First-principles data

GGA-PBE predicts that the O$_{N}$ defect (site 2 of 2) in beta-tritin tetranitride (P6$_{3}$/m) (1 in 16) (remark: doubtful: it includes the strain energy of another functional's geometry) has a substitution energy of -2.49 eV.
SCAN predicts that the F$_{O}$ defect in Al$_{6}$O (R$\bar{3}$m) (1 in 4) (remark: doubtful: it includes the strain energy of another functional's geometry) has a substitution energy of 1.74 eV.
MACE-MPA-0 (machine-learned potential) gives the As$_{S}$ defect (site 3 of 4) in W$_{3}$NbS$_{8}$ (Pmm2) (1 in 16) (remark: doubtful: it includes the strain energy of another functional's geometry) a substitution energy of 1.60 eV.
GGA-PBE gives Sb substituting for As (next to 6 Zr) in HfZrAs2 (P-6m2) (1 in 16) a substitution energy of 0.88 eV.